Computed values

Within optB88-vdW//r2SCAN+rVV10, the reaction tBuCOOH → O2CtBu* + H* (by O-H scission; tBuCOOH = pivalic acid) on bare Cu(111) (0.88 nm² cell) (remark: not checked against measurements) is found to have a reaction energy (from the separated reactants to the adsorbed products) of -0.96 eV.
Within HSE, low-density amorphous InGaZnO4 (mass density 5.24 g/cm³) containing an H_i defect (168-atom sample no. 8) (remark: a learned potential made the glass; not checked against measurements; the RPA puts such levels lower in energy) is found to have a transition level below conduction band (+1/-1, between each charge's most stable site, counting only the hydride at -1) of -0.83 eV and a transition level below conduction band (+1/-1, between each charge's most stable site) of -0.62 eV.
polar orthorhombic (Pca21) ZrO2 with Y on 6.25% of the cation sites and compensating vacancies on 1.56% of the O sites (clamped to the polar phase's (001) plane at 0% biaxial strain, in its own lowest orientation, one quasi-random Zr30Y2O63 cell) was studied in r²SCAN (remark: not checked against measurements), where its shortest edge of the pseudocubic cell equals 5.088 Å, its middle edge of the pseudocubic cell equals 5.126 Å and its longest edge of the pseudocubic cell equals 5.296 Å.
Within ωB97M-V//r2SCAN+rVV10, ZnEt2 adsorbed on a free monolayer of MoS2 (coverage 0.72 per nm², intact) (remark: not checked against measurements) is found to have an adsorption energy (negative if bound) of -0.60 eV.
a shorted capacitor of tetragonal (P4mm) PbTiO3 (001) between RuO2-ended SrRuO3(001) electrodes (21 cation planes thick, ending in PbO, cubic perovskite SrRuO3 strained to fit the film, abrupt single-domain model, planes counted from the interface that the polarization points away from) was studied in r2SCAN+rVV10 (remark: not checked against measurements), where its out-of-plane polar cation-anion offset in cation plane 19 equals 0.35 Å, its out-of-plane polar cation-anion offset in cation plane 20 equals 0.26 Å and its out-of-plane polar cation-anion offset in cation plane 21 equals 0.34 Å.
Within HSE06+D3(BJ), an S vacancy near the interface of a-SiO2 on ML MoS2 (1.5 Å into the monolayer MoS2 from interface 2, at a site bonded to 3 Mo) (remark: one site in one model; one charge is only metastable; a nearby site is lower; the defect moves or rebonds away from this site; not converged with the cell's size; a broken-symmetry spin state; this method missed its lab check) is found to have a vertical level above valence band of monolayer MoS2 (charge -1 to -2) of 2.31 eV, a relaxation energy after the vertical transition (charge -1 to -2) of 0.04 eV, a vertical level above valence band of monolayer MoS2 (charge -2 to -1) of 1.98 eV, a relaxation energy after the vertical transition (charge -2 to -1) of 0.30 eV and a mass-weighted displacement ΔQ between the charge states (-1/-2) of 48.1 amu^½ Å.
the gas-phase dissociative ionization e⁻ + InCl2(StBu) → InCl(StBu)⁺ + Cl + 2 e⁻ was studied in r2SCAN-D4//ωB97X-D3(BJ) (remark: not checked against measurements), where its thermochemical threshold energy at 0 K equals 10.86 eV.
Within B2GP-PLYP-D3(BJ)//ωB97X-D3(BJ), the gas-phase dissociative electron attachment e⁻ + Ge(NMe2)3 → Ge(NMe2)2 + NMe2⁻ (remark: not checked against measurements) is found to have a thermochemical threshold energy at 0 K of 0.62 eV.
The etch step (*O)2(*SiH)SiF + HF(g) → (*O)2SiF2 + *SiH2 (HF breaking the Si-Si dimer bond; O inserted in two of its back bonds) on Si(100)-(2×1), with one H on each dimer atom (1.18 nm² cell) was studied in r2SCAN+rVV10, where its zero-point correction to the activation barrier (from the adsorbed state) equals -0.13 eV, its zero-point correction to the transition-state energy (relative to the separated reactants) equals -0.07 eV, its zero-point correction to the adsorption energy before reaction equals 0.06 eV and its zero-point correction to the reaction energy (from the separated reactants to the product) equals 0.04 eV.
The reaction O-H* + HfCl4 → O-HfCl3* + HCl at a full inhibitor layer of bis(dimethylamino)dimethylsilane (bound by SiMe2(NMe2)2 + H* → SiC4H12N* + C2H7N; 2.0 per nm²) on β-Si3N4(0001) with 6.0 OH and 6.0 NH per nm² (1.50 nm² cell, gas at 10 Pa) was studied in transition-state theory on HSE06-D3(BJ)//r2SCAN+rVV10 (remark: not checked against measurements; the slab has a lower form; with estimated vibrations), where its Arrhenius activation energy of the reaction from the adsorbed state (250 °C) equals 1.37 eV, its log10 of the rate constant of the reaction from the adsorbed state in s⁻¹ (250 °C) equals -0.1, its log10 of the reverse rate constant in s⁻¹ (250 °C) equals 10.3 and its log10 of the reaction probability per collision (250 °C) equals -9.8.
Within HSE06 on r2SCAN+rVV10 geometries, a free-standing (001) film of 2 cation layers cut from tetragonal (P42/nmc) ZrO2 (indexed on a 3.6 × 3.6 × 5.2 Å cell, with 2 H2O taken up on each face per 26 Å² cell) (remark: not checked against measurements) is found to have an energy of the crystal that it was cut from relative to the bulk monoclinic (P21/c) phase of 95.3 meV per cation.
Within PBEsol ΔSCF on r2SCAN+rVV10 geometries, a surface O atom (bonded to H and Hf, and to Mg of the adsorbate; 1.2 Å below the adsorbate-free surface's top heavy atom; one of 2 alike) beside intact adsorbed MgCp2 on amorphous HfO2 with 6.7 OH per nm² (coverage 0.84 per nm²) (remark: its lab check passed, but had no case like this; one small patch, and a learned potential made the glass; partly dissociated, with a bond stretched by over 18%) is found to have a core-level O 1s binding energy (from the vacuum level of the adsorbate-free surface, calibrated to one measured line) of 535.51 eV and a core-level O 1s binding-energy shift (relative to the substrate's own line) of 1.00 eV.
Within B2GP-PLYP-D3(BJ)//ωB97X-D3(BJ), the gas-phase dissociative electron attachment e⁻ + MoO2(NMe2)2 → MoO(NMe2)2⁻ + O (remark: not checked against measurements) is found to have a thermochemical threshold energy at 0 K of 6.42 eV.
Within ωB97X-D3(BJ), gaseous W(CO)2(N2)⁻ (doublet, anion of: dicarbonyl(dinitrogen)tungsten) is found to have a Hirshfeld charge on the W atom of -0.16 e, a Hirshfeld charge on each carbonyl ligand of -0.33 e, a Hirshfeld charge on the dinitrogen ligand of -0.19 e, a Hirshfeld spin population on the W atom of 0.96, a Hirshfeld spin population on each carbonyl ligand of 0.01 and a Hirshfeld spin population on the dinitrogen ligand of 0.01.
Within r²SCAN, an O atom (bonded to 1 In, 1 Ga and 2 Zn; 3.24 Å from the defect) at interstitial H (charge -1; as a hydroxyl; nearest metals Zn at 2.5 Å, Ga at 2.5 Å, In at 2.7 Å, Ga at 2.8 Å and Ga at 2.8 Å) in amorphous In-Ga-Zn oxide (In:Ga:Zn = 2:2:1) (remark: not checked against measurements; a learned potential made the glass; metals trap two of the electrons, and in HSE06 such forms are almost never as stable as charge +1; without the cell's charged background, about 0.2 eV higher per unit of positive charge; with the core hole its sign may differ) is found to have an initial-state O 1s binding-energy shift (relative to its element's mean in the defect-free film) of 0.01 eV and an initial-state O 1s binding-energy shift (relative to the same atom without the defect) of -0.09 eV.
Within r2SCAN + dilute-defect thermodynamics with r2SCAN vibrations, a missing silicon atom in ScSi in No. 63 (remark: this method missed its lab check on diffusion in compounds) is found to have a log10 of the equilibrium concentration per lattice site at 400 °C (stoichiometric crystal) of -15.2, a log10 of the equilibrium concentration per lattice site at 400 °C (0.2 at.% excess Sc) of -2.4 and a log10 of the equilibrium concentration per lattice site at 400 °C (0.2 at.% excess Si) of -24.0.